Within r2SCAN meta-GGA, Ba2ScSbO6 in Fm-3m is found to have an E_form of -2.96 eV/atom. TaNi2Rh intermetallic in I4/mmm, No. 139 was studied in r²SCAN+rVV10, where its atomic volume equals 12.8 Å³ per atom. In experiments on Ag2ZnGeS4 (tetragonal, I-42m), the band gap is 2.5 eV. kesterite-type Ag2ZnGeS4 was studied in r2SCAN meta-GGA, where its computed smallest valence-to-conduction band separation at the same k-point equals 1.39 eV. Within r2SCAN meta-GGA, the barium chromium nitride Ba3CrN3 in P63/m, No. 176 is found to have a shear modulus G of 20.8 GPa and a Young's modulus of elasticity of 52 GPa.